DFT results

Task: estimate the r²SCAN result for Zr8Co6PdPt (space group P2/m, no. 10).
Answer: average Zr-site bond length (14 nearest neighbors) 3.001 Å

Q: What does r²SCAN give for ordered Hf0.5Zr0.5CoB3 (space group C2/m, no. 12)?
A: The average Zr-site bond length (14 nearest neighbors) is 2.520 Å.